Calculated properties

Calculations on RbSbO2 (C2/c, No. 15) with r2SCAN+D4 yield a heat of formation of -1.65 eV/atom. Calculations on CaOCl (C2/m, No. 12) with optB88-vdW yield a heat of formation of -2.60 eV/atom. Calculations on LiAl2 (Fm-3m) with PET-OMat-S (machine-learned potential) yield a heat of formation of 0.20 eV/atom. Calculations on ordered Mg0.5Cd1.5Pd (P6/mmm, No. 191) with r2SCAN meta-GGA yield a heat of formation of -0.23 eV/atom. With BLYP, we obtain for Sr2ZnPBi (P21/m, No. 11) (remark: doubtful: it includes the strain energy of another functional's geometry) a heat of formation of -0.92 eV/atom. Calculations on SnMgSSe (C2/m, No. 12) with optB88-vdW yield a heat of formation of -1.07 eV/atom. Calculations on Ga3AgAs2Se2 (P-4m2, No. 115) with optB88-vdW yield a heat of formation of -0.37 eV/atom. With PET-OMAD-S (machine-learned potential), we obtain for ZnPd2Ti (I4/mmm, No. 139) a heat of formation of -0.63 eV/atom. With HSE06 hybrid DFT, we obtain for Bi2Au3Rb2Cs (R-3m, No. 166) (remark: doubtful: it includes the strain energy of another functional's geometry) a heat of formation of -0.42 eV/atom. Calculations on ordered Mg0.25Cd0.75Te (P3m1, No. 156) with PET-OMAD-S+D3(BJ) (machine-learned potential) yield a heat of formation of -0.39 eV/atom. Calculations on Cs4OBrI (I4mm, No. 107) with r2SCAN+D3(BJ)-ATM yield a heat of formation of -1.69 eV/atom. With rVV10, we obtain for V3S5Se (P3m1) a heat of formation of -0.93 eV/atom. With DFT-LDA, we obtain for Ga4In2P3Sb3 (P3m1, No. 156) (remark: doubtful: it includes the strain energy of another functional's geometry) a heat of formation of -0.17 eV/atom. With r2SCAN meta-GGA, we obtain for BeZn2SSe2 (Imm2) a heat of formation of -0.90 eV/atom. Calculations on AgMgSn (I4mm) with r2SCAN+SOC yield a heat of formation of -0.03 eV/atom. Calculations on Pt2B (P4/mmm, No. 123) with r2SCAN meta-GGA yield a heat of formation of -0.11 eV/atom.